First-principles data

Within PBE, a neutral Ge vacancy (site 7 of 7) in ordered Ge₀.₇Si₀.₃ in No. 160 (supercell of 30 atoms) is found to have an avg. 1NN radial relaxation around the defect (+ outward, − inward) of -0.330 Å and a largest atomic shift in the host crystal of 0.443 Å.
InGaAlN₃ in No. 156 was studied in LDA (remark: doubtful: it includes the strain energy of another functional's geometry), where its E_form equals -0.82 eV per atom.
Within PBE, Ni₂AlSb (100) in No. 31 (3.9-Å-thick slab) is found to have an average nearest-neighbour interatomic distance of 2.401 Å, a height difference between the highest and lowest nuclei in the film of 2.660 Å and a minimum interatomic distance of 2.345 Å.
Mn₂SbBi in No. 187 was studied in SevenNet-0 (machine-learned potential), where its volume equals 21.8 A^3/atom.
Within HSE06@PBE, a two-dimensional crystal of HfPtS₄ in No. 10 (2-layer stack) (remark: doubtful: the cells may differ in a second way, such as a distortion that only some of them made, so their differences needn't come from the stated change) is found to have a computed smallest direct gap of 2.101 eV.
AlN in Fm-3m was studied in vdW-DF2, where its longitudinal wave speed cL in a polycrystal equals 10.86 km/s, its polycrystalline transverse sound velocity equals 6.867 km/s and its Debye temperature ΘD from the average sound velocity equals 1084 K. Measurements on AlN (P63mc) find a longitudinal speed of sound of 11.27 km/s and a Debye temperature of 1150 K (298 K). Measurements on AlN (wurtzite, P63mc) find a transverse speed of sound of 6333 m/s.
Within PBE, a neutral Se vacancy in WMoSeTe3 in P3m1 (24-atom cell, from the pure elements) (remark: doubtful: it includes the strain energy of another functional's geometry) is found to have a ΔEf of 3.23 eV.
TlBiS₂ in No. 166 was studied in revPBE, where its computed largest Eg near the Fermi energy equals 0.522 eV and its computed E_LUMO − E_HOMO equals 0.522 eV. Measurements on it find a band gap of 0.4 eV.
O replacing F (5-fold site) in tetragonal perovskite CsAgF₃ (16.7% O-doped) was studied in TPSS, where its density of states N(E) averaged over approximately EF ± 0.4 eV equals 0.462 states/eV per atom.
Within MS2, MgCdSSe (112̄0) in No. 156 (8.3-Å-thick slab) (remark: doubtful: it includes the strain energy of another functional's geometry) is found to have a surface energy γ of 0.40 J m⁻².
Within PBEsol, GeSb₂Te₄ in No. 166 is found to have a density of states N(E) averaged over approximately EF ± 0.4 eV of 0.463 states/eV per atom.
K₂Na₅AgSe₄ in No. 8 was studied in SevenNet-0 (machine-learned potential), where its Hill shear modulus equals 11.62 GPa, its modulus of elasticity (Hill average) equals 29.56 GPa and its highest zone-center phonon frequency of the computed cell equals 198.5 cm^-1.